DFT results

At the r2SCAN level, Mg₂Ag₈Sn (space group C2/m, #12) shows a density of states at the Fermi energy including spin-orbit interaction of 0.26 per eV per atom.
At the r2SCAN level, CoNi₁₅Al₄ (space group P4/mmm, #123) shows an ωp of 3.74 eV, an rms Fermi velocity ⟨v_F²⟩^(1/2) of 3.27 ×10⁵ m/s, a ρ0 × λ of 13.4 ×10⁻¹⁶ Ω m², a ħω_p,min of 2.93 eV, a largest principal plasma frequency of 4.09 eV and a ρ × λ (best axis) of 11.3 ×10⁻¹⁶ Ω m².
At the r2SCAN level, MgPt7Sn2P2 (space group I4/mmm) shows a 5d orbital population per Pt atom (occupied states) of 8.9, a normalized first moment of the occupied Pt 5d projected density of states about EF of -3.53 eV, a 5s orbital population per Sn atom (occupied states) of 1.6, a normalized first moment of the occupied Sn 5s projected density of states about EF of -7.08 eV, a 5p orbital population per Sn atom (occupied states) of 2.4 and a normalized first moment of the occupied Sn 5p projected density of states about EF of -3.30 eV.
According to r2SCAN, La₅CuZn₄ (space group P4/mmm, #123) has a 3d orbital population per Zn atom (occupied states) of 9.9 and a normalized first moment of the occupied Zn 3d projected density of states about EF of -7.19 eV.
At the r2SCAN level, Cu2Au13 (space group P-1) shows an avg. Bader charge (Cu) of 0.44 e and an avg. Bader charge (Au) of -0.07 e.
According to r2SCAN, Cs2TiO(P2O7) (space group Pnma) has a 5p orbital population per Cs atom (occupied states) of 6.0, a DOS-weighted average of E − E_VBM over occupied Cs 5p states of -5.74 eV, a 3d orbital population per Ti atom (occupied states) of 2.1, a DOS-weighted average of E − E_VBM over occupied Ti 3d states of -2.42 eV, a 3p orbital population per P atom (occupied states) of 1.1 and a DOS-weighted average of E − E_VBM over occupied P 3p states of -4.90 eV.
At the r2SCAN level, molybdenum disilicide (space group Pnma, #62) shows a reflectance at a wavelength of 450 nm of 48 %, a reflectance at a wavelength of 550 nm of 45 %, a reflectance at a wavelength of 633 nm of 43 % and a reflectance at a wavelength of 650 nm of 43 %.
At the r2SCAN+rVV10 level, InNp2Cl8 (space group C2/m) shows a formation energy from the elements of -2.1 eV/atom.
At the r2SCAN+rVV10 level, Rb4P2Se9 (space group C2/c) shows an effective mass of electrons of 1.80 m_e.
At the r2SCAN level, La2Pd5Sn (space group I4mm) shows an imaginary part of the interband dielectric function at 0.5 eV of 31, an imaginary part of the interband dielectric function at 0.75 eV of 48, an imaginary part of the interband dielectric function at 1 eV of 54, an imaginary part of the interband dielectric function at 1.25 eV of 41, an imaginary part of the interband dielectric function at 1.5 eV of 28 and an imaginary part of the interband dielectric function at 2 eV of 16.
According to r2SCAN+rVV10 shifted to the HSE06 gap, lithium bicarbonate (space group P1̄, #2) has an index of refraction at 589 nm along a principal axis tilted 21° from a of 1.40, a n (λ = 589 nm, E at 25° to b) of 1.55 and an index of refraction at 589 nm for light polarized 46° from the c-axis of 1.65.
According to r2SCAN, Cr₂Mn₃C₂ (space group C2/c, #15) has a magnetic moment per atom of 0.4 Bohr magnetons per atom.
According to r2SCAN, Ti₃NSe₃ (space group P2₁/m, #11) has a Ti 3d projected DOS at the Fermi level (states/eV per Ti atom) of 0.72, a N 2p projected DOS at the Fermi level (states/eV per N atom) of 0.044 and a Se 4p projected DOS at the Fermi level (states/eV per Se atom) of 0.079.
At the r2SCAN+rVV10 shifted to the HSE06 gap level, Cu2U3O8(CO3)2(OH)2·4H2O (space group P-1) shows a n(0) of 1.79, an ε∞ of 3.19, a refractive index at a wavelength of 589 nm of 1.82, a long-wavelength Δn of 0.078, an optical birefringence at 589 nm of 0.081 and a νd of 30.
At the r2SCAN level, ThTiO₄ (space group I4₁/amd, #141) shows a formation energy from the elements of -3.7 eV/atom.
According to r2SCAN, AgGa (space group P6̄m2, #187) has an ωp of 7.87 eV, an rms Fermi velocity ⟨v_F²⟩^(1/2) of 12.7 ×10⁵ m/s, a ρ0 × λ of 10.6 ×10⁻¹⁶ Ω m², a ħω_p,min of 7.84 eV, a largest principal plasma frequency of 7.89 eV and a ρ × λ (best axis) of 10.5 ×10⁻¹⁶ Ω m².
At the r2SCAN level, Tl₂CaOsO₆ (space group C2/m, #12) shows a density of states at the Fermi energy including spin-orbit interaction of 0.016 per eV per atom.
According to HSE06, C14H20Co3N22O10 (space group P-1) has a theoretical band gap of 3.8 eV.
According to r2SCAN, TmCoIn₅ (space group P4/mmm, #123) has an imaginary part of the interband dielectric function at 3 eV of 18 and an imaginary part of the interband dielectric function at 5 eV of 6.9.
At the r2SCAN level, BaNbF₆ (space group C2/m, #12) shows a 5p orbital population per Ba atom (occupied states) of 6.0, a DOS-weighted average of E − E_VBM over occupied Ba 5p states of -13.44 eV, a 4d orbital population per Nb atom (occupied states) of 2.5, a DOS-weighted average of E − E_VBM over occupied Nb 4d states of -5.71 eV, a 2p orbital population per F atom (occupied states) of 5.6 and a DOS-weighted average of E − E_VBM over occupied F 2p states of -6.52 eV.
According to r2SCAN, Y4IrAl3 (space group Pmm2) has an Y 4d projected DOS at the Fermi level (states/eV per Y atom) of 0.87, an Ir 5d projected DOS at the Fermi level (states/eV per Ir atom) of 0.35 and an Al 3p projected DOS at the Fermi level (states/eV per Al atom) of 0.42.
At the r2SCAN level, ThCr2Si2-type LaPd₂As₂ shows an ωp of 4.11 eV, an rms Fermi velocity ⟨v_F²⟩^(1/2) of 6.38 ×10⁵ m/s, a ρ0 × λ of 19.1 ×10⁻¹⁶ Ω m², a ħω_p,min of 3.87 eV, a largest principal plasma frequency of 4.56 eV and a ρ × λ (best axis) of 15.2 ×10⁻¹⁶ Ω m².
At the r2SCAN+rVV10 level, (ClO₂)RhF₅ (space group P2₁/c, #14) shows a 4d orbital population per Rh atom (occupied states) of 6.6, a DOS-weighted average of E − E_VBM over occupied Rh 4d states of -3.44 eV, a 3p orbital population per Cl atom (occupied states) of 2.4, a DOS-weighted average of E − E_VBM over occupied Cl 3p states of -8.33 eV, a 2p orbital population per O atom (occupied states) of 4.3 and a DOS-weighted average of E − E_VBM over occupied O 2p states of -4.79 eV.
At the r2SCAN+rVV10 level, BaCaCuTe₃ (space group Cmcm, #63) shows a main component Vzz of the EFG tensor at Ba of -3.10 ×10²¹ V/m², a (Vxx − Vyy)/Vzz at the Ba site of 0.71, a size of the Ba NMR quadrupolar coupling CQ of 17.7 MHz, a max. NQR freq. (Ba) of 9.56 MHz, a main component Vzz of the EFG tensor at Ca of -0.36 ×10²¹ V/m² and a (Vxx − Vyy)/Vzz at the Ca site of 0.36.
According to r2SCAN+rVV10, Cs₃Hg₂Br₅Cl₂ (space group I4/mmm, #139) has a V/N of 36 Å³/atom.
At the r2SCAN+rVV10 level, Bi₂SbS₄Br (space group C2/m, #12) shows a V/N of 25 Å³/atom.
At the r2SCAN level, Ti₂TaZn₃ (space group P4/mmm, #123) shows a real part of the dielectric function at 633 nm of 1.6 and an ε2 at 633 nm of 18.
At the r2SCAN level, barium indate (space group C2/m, #12) shows a me* (DOS) of 0.34 m_e, an effective conduction band density of states (300 K) of 4.9e+18 cm^-3, an energy distance from the lowest conduction band to the next of 3.37 eV, an effective mass of holes of 2.9 m_e, a hole density-of-states effective mass of 9.1 m_e and a valence-band effective DOS at 300 K of 6.9e+20 cm^-3.
At the HSE06 level, strontium hydride bromide (space group P4/nmm, #129) shows a theoretical minimum direct band gap of 4.86 eV and a theoretical SOC-corrected band gap of 4.83 eV.
At the r2SCAN level, AuVSe₂ (space group P6₃/mmc, #194) shows a V/N of 21 Å³/atom.
According to r2SCAN, LaMg₁₁In (space group C2/m, #12) has a closest Mg–In contact distance of 2.94 Å, a minimum Mg–Mg interatomic distance of 2.94 Å and a closest La–Mg contact distance of 3.63 Å.
According to r2SCAN, AEL-type aluminium phosphate has a splitting of the top two valence bands of 0.00 eV.